DFT results

formula & symmetry & system & functional & remark & result \\
\hline
monoclinic HfO2 & P21/c & Sn on Hf's site next to W on Hf's site, charge 0, spin 1, about C1 symmetry, nucleus: O with 1 W at 2.02 Å and 2 Hf at 2.06 to 2.15 Å, 2.02 Å from the atom with the most spin & r2SCAN on HSE06 geometries & - & quadrupolar coupling constant χ of oxygen-17 -2.18 MHz; local spin population from Voronoi analysis 0.058 electrons \\
HfZrO4 & Pc & Al-N pair (Al_Zr–N_O), polar orthorhombic phase, Hf and Zr in alternate (001) planes, charge -1, spin 1/2, on the O site with 1 Hf and 2 Zr at a mean 2.11 Å, about C1 symmetry, nucleus: O with 2 Hf at 2.12 to 2.27 Å and 2 Zr at 2.14 to 2.28 Å, 2.91 Å from the atom with the most spin & r2SCAN on HSE06 geometries & - & quadrupolar coupling constant χ of oxygen-17 -1.00 MHz; local spin population from Voronoi analysis 0.020 electrons \\
β-Ga2O3 & C2/m & Ca on Ga's site next to Hf on Ga's site, charge +1, spin 1/2, on the Ga site with 6 O at a mean 2.00 Å and the Ga site with 6 O at a mean 2.00 Å, about C1 symmetry, nucleus: O with 3 Ga at 1.84 to 1.97 Å, 2.77 Å from the atom with the most spin & r2SCAN on HSE06 geometries & - & quadrupolar coupling constant χ of oxygen-17 3.35 MHz; local spin population from Voronoi analysis 0.106 electrons \\
rutile (TiO2) & - & Hg substitutional on Ti (Hg_Ti), charge -1, spin 1/2, about Ci symmetry, nucleus: O with 3 Ti at 1.95 to 1.96 Å, 4.55 Å from the atom with the most spin, mean of 2 alike & r2SCAN on HSE06 geometries & this charge is never the stable one & quadrupolar coupling constant χ of oxygen-17 1.21 MHz; local spin population from Voronoi analysis 0.005 electrons \\
HfSiO4 & I41/amd & Sc on Hf's site, charge 0, spin 1/2, about C1 symmetry, nucleus: O with 1 Si at 1.63 Å, 1 Sc at 2.17 Å and 1 Hf at 2.20 Å, 2.62 Å from the atom with the most spin & r2SCAN on HSE06 geometries & a lower, rearranged state exists; the sign means little, as η is near 1 & quadrupolar coupling constant χ of oxygen-17 2.96 MHz \\
baddeleyite (ZrO2) & - & Pt substitutional on Zr (Pt_Zr), charge +2, spin 1, about C1 symmetry, nucleus: O with 1 Pt at 1.98 Å and 3 Zr at 2.24 to 2.45 Å, 2.94 Å from the atom with the most spin & r2SCAN on HSE06 geometries & a lower, rearranged state exists & quadrupolar coupling constant χ of oxygen-17 -6.03 MHz; local spin population from Voronoi analysis 0.140 electrons \\
θ-Al2O3 & C2/m & vacancy-H pair (v_O–H_i), charge 0, spin 1/2, on the O site with 3 Al at a mean 1.79 Å, about Cs symmetry, nucleus: O with 3 Al at 1.76 to 1.87 Å, 3.07 Å from the atom with the most spin & r2SCAN on HSE06 geometries & this charge is never the stable one & quadrupolar coupling constant χ of oxygen-17 2.99 MHz; local spin population from Voronoi analysis 0.025 electrons \\
alpha-quartz SiO2 & P3221 & Zr-Cu pair (Zr_Si–Cu_i), charge 0, spin 1/2, about C1 symmetry, nucleus: O with 1 Si at 1.59 Å and 1 Zr at 1.99 Å, 2.69 Å from the atom with the most spin & r2SCAN on HSE06 geometries & this charge is never the stable one & quadrupolar coupling constant χ of oxygen-17 -2.57 MHz; local spin population from Voronoi analysis 0.095 electrons \\
MgO & Fm-3m & Ti on Mg's site next to a vacancy of O, charge -1, spin 3/2, about C4v symmetry, nucleus: O with 5 Mg at 2.07 to 2.09 Å and 1 Ti at 2.36 Å, 2.36 Å from the atom with the most spin & r2SCAN on HSE06 geometries & - & quadrupolar coupling constant χ of oxygen-17 -0.14 MHz; local spin population from Voronoi analysis 0.022 electrons \\
quartz-type GeO2 & - & Y substitutional on Ge (Y_Ge), charge +1, spin 1, about C1 symmetry, nucleus: O with 1 Ge at 1.81 Å and 1 Y at 2.44 Å, 2.91 Å from the atom with the most spin & r2SCAN on HSE06 geometries & a lower, rearranged state exists; the ground state is unsure & quadrupolar coupling constant χ of oxygen-17 -12.6 MHz; local spin population from Voronoi analysis 0.843 electrons \\
hexagonal La2O3 & P-3m1 & Al-vacancy pair (Al_La–v_O), charge +1, spin 1/2, on the O site with 6 La at a mean 2.73 Å, about Cs symmetry, nucleus: O with 1 Al at 1.80 Å and 3 La at 2.52 to 2.68 Å, 5.4 Å from the atom with the most spin, mean of 2 alike & r2SCAN on HSE06 geometries & - & quadrupolar coupling constant χ of oxygen-17 -1.46 MHz; local spin population from Voronoi analysis 0.039 electrons \\